DFT results

crystal, symmetry, system, experimental value, method, E_coh [eV atom⁻¹]
3R-ZrCl2, R3m, on the r2SCAN+rVV10 structure, -, RPA, 4.63
ε-Cu3Sn, Cmcm, -, -, r2SCAN+rVV10, 3.96
AuCl3, P21/c, -, -, r2SCAN+rVV10, 2.39
stibiocolumbite (NbSbO4), -, -, -, r2SCAN+rVV10, 5.84
gray antimony (Sb), -, -, cohesive energy = 264 kJ/mol (0 K), r2SCAN+rVV10, 2.80
Cs5P5Se12, P-4, -, -, r2SCAN+rVV10, 3.20
half-Heusler niobium iron antimonide, -, -, -, r2SCAN, 4.80
B1 niobium monocarbide, -, -, cohesive energy = 384 kcal/mol, r2SCAN+rVV10, 7.91